[r²SCAN+rVV10] ZrO2(001) (monoclinic, hydroxylated, bridging OH at 7.5 nm⁻²), surface O atom (bonded to 2 Zr, and to Si of the adsorbate; level with the adsorbate-free surface's top heavy atom) beside the adsorbed product of the step O-H* + SiMe3(NMe2) → O-SiMe3* + HNMe2, adsorbate coverage of 0.93 per nm² (remark: the product may have lower forms): shortest bond length O-Zr = 2.16 Å, longest bond length O-Zr = 2.21 Å, bond length O-Si (to the adsorbate) = 1.66 Å